Computed values

DFT-PBEsol run on AlAu5Mg4 [P4/mmm] finished: min. optical phonon freq. at Γ (imag. as negative) = 36.77 cm^-1
MEAM (force field) run on Pt2Fe [I4/mmm], (001)-oriented surface, 11.3 Å film finished: surface energy σ = 2.23 J m-2
OFR2 run on silver chloride (AgCl) [P4_2/mnm], (110)-oriented surface, 22.5 Å film (remark: doubtful: the cells may differ in a second way, such as a distortion that only some of them made, so their differences needn't come from the stated change) finished: electron affinity (EA) = 4.67 eV; vs experimental value: AgCl (Fm-3m): electron affinity = 3 eV
BEEF-vdW run on NiPd3Fe2 [C2/m], (100)-oriented surface, 3.9 Å film (remark: doubtful: it includes the strain energy of another functional's geometry) finished: surface energy σ = 1.67 J m-2
DFT-PBEsol run on La2RuFeSi4 [Amm2], (010) surface, 6.3 Å film finished: average DOS within approximately ±0.2 eV of the Fermi level = 0.825 states/eV per atom, DOS spin polarization near EF = -15.80 %, largest single-site spin moment (m_max) = 1.576 Bohr magnetons
HISS run on AlCoLa2O6 [R-3], (11-20)-oriented surface, 5.4 Å film finished: IP = 7.29 eV
LAK run on Sn2Sr3Ba3Te8 [Pm] finished: calculated energy gap = 1.19 eV
PET-OMat-S (machine-learned potential) run on InAu2 [I4/mcm] finished: cell volume per atom = 21.7 A^3/atom
MVS run on Y8As3PS3 [R-3m], neutral P_i defect, 30-atom cell finished: average DOS within approximately ±0.4 eV of the Fermi level = 0.309 states/eV per atom
HISS run on InSb3S2Te4 [P1], nanosheet, 2 layers finished: calculated energy gap = 0.87 eV
HSE06+D3(BJ) run on Sn2Se3Te [Pmn21] finished: calculated smallest valence-to-conduction band gap at the same k-point = 0.253 eV
DFT-r2SCAN run on cubic spinel zinc gallate, Rh_Zn defect, 1 in 4 finished: calculated largest gap near EF = 1.361 eV, calculated energy of the lowest unoccupied state relative to the highest occupied state = 1.361 eV